compound & space group & method & total energy with respect to the I4/mcm structure [meV per atom] \\
\hline
thallium tetrafluoroaluminate (TlAlF$_{4}$) & P4/mmm & PBEsol & 3.62 \\